{"compound": "monoclinic Y2Ag2Mg2Ga intermetallic", "space_group": "Cm", "method": "LDA", "density of states within about 0.4 eV of the Fermi energy [states/eV per atom]": 0.658}
{"compound": "orthorhombic BaLa2O4 (barium lanthanum oxide)", "space_group": "Cmcm", "system": "point defect La_Ba^{0}, 28-atom supercell, referenced to the pure elements", "method": "r2SCAN+D3(BJ)", "E_form [eV]": -0.1}
{"compound": "tetragonal In6GaN7 (indium gallium nitride)", "space_group": "I-4m2", "method": "r²SCAN", "formation energy from the elements [eV per atom]": -0.1}
{"compound": "orthorhombic GeIr3Mn3Si2Zr3", "space_group": "Imm2", "method": "r²SCAN", "directional harmonic mean hole mass ⟨1/mh*⟩⁻¹ [m_e]": 0.365, "enthalpy of mixing ΔH_mix from the F-43m end members ZrMnIrGe and ZrMnIrSi [meV/atom]": -0.597}
{"compound": "tetragonal ordered RhIn0.2Al0.8(110) surface", "space_group": "P4/mmm", "system": "t_film = 8.4 Å", "method": "LDA", "remark": "doubtful: it includes the strain energy of another functional's geometry", "E_surf [J/m^2]": 2.3}
{"compound": "ScRuNiSi2", "space_group": "I-4m2", "method": "LDA", "density of states within about 0.4 eV of the Fermi energy [states/eV per atom]": 0.497}
{"compound": "trigonal As2Ge2KNa(11-20) surface", "space_group": "P3m1", "system": "t_film = 3.8 Å", "method": "TASK", "calculated band gap [eV]": 1.3}
{"compound": "Sr2NiH5", "space_group": "I4mm", "system": "(100) surface, 7.8 Å film", "method": "MACE-MPA-0 (machine-learned potential)", "E_surf [J/m^2]": 0.7}